DFT results

The reaction SnH4(g) + H* → SnH3* + H2(g) (exchange with a surface group; the two bonds swap partners) at a surface Sn atom next to Ge on Ge(001)-(2×1):H (2.56 nm² slab cell) was studied in r²SCAN+rVV10, where its d(Sn–Sn) at the TS (bond formed) equals 3.94 angstrom, its d(H–H) at the TS (bond formed) equals 0.85 angstrom, its transition-state interatomic distance of the Sn–H bond broken in the reaction, smaller of two values equals 2.12 angstrom, its TS bond length of the longer of the two Sn–H bonds that are cleaved equals 2.31 angstrom and its lower-bound estimate of the transition structure's imaginary frequency equals 288 cm⁻¹.